1. Pb₄SnSeTe₄ (I4mm, tetragonal), (110) surface plane, thickness t = 6.4 Å: HSE06 calculated bandgap 1.24 eV
2. LiH₂N (C2/c, monoclinic): HSE06+D3 calculated bandgap 4.09 eV
3. Zr₃VS₈ (R-3m, rhombohedral), two-dimensional crystal, 2 ML: HSE06+D3(BJ) (remark: doubtful) calculated bandgap 1.03 eV
4. NbS₂F₂ (P-1, triclinic): SG4 calculated bandgap 1.70 eV
5. Co₂NbGe₂ (I4/mmm, tetragonal): SCAN calculated bandgap 0.00 eV
6. Ag₂PdCoF₆ (P-1, triclinic), (110) surface plane, thickness t = 6.4 Å: HSEsol calculated bandgap 2.02 eV
7. AgBS2, (100) film, about 13 Å thick (on the ordered crystal's own axes), with Se for the outermost S: HISS calculated bandgap 2.61 eV
8. BaPbFeNbO6 (F-43m): HSE06 calculated bandgap 2.77 eV